Simulation summary

1. bare Cu(111), ordered monolayer of the phosphonic acid C11H23O3P (R-PO(OH)2 → RPO3H* + ½ H2, R = undec-10-enyl), 4.55 molecules per nm², 1 per cell: BEEF-vdW on rev-vdW-DF2 geometries (remark: this kind of calculation missed its lab check; such changes were mostly too negative) work function difference (coated minus uncoated) -0.51 eV